Calculated properties

| Formula | System | Method | Bond length from Ag to hydroxide [Å] |
|---|---|---|---|
| [Ag(OH)2]⁻ dissolved in water | linear, singlet | B3LYP-D4/C-PCM with no outer waters | 2.081 |